DFT results

Task: estimate the HSE06 hybrid DFT result for TaAlCa2O6 [Fm-3m] (same cell size and shape as Sr2AlTaO6).
Answer: mean nearest-neighbour distance 2.088 angstrom and average nearest-neighbor distance at the 12-coordinate Ca site 2.752 angstrom

Task: estimate the HSE06 hybrid DFT result for HfTi3C4 [Cmmm].
Answer: density of electronic states g(E) within roughly 0.2 eV on either side of the Fermi level 0.095 states/eV per atom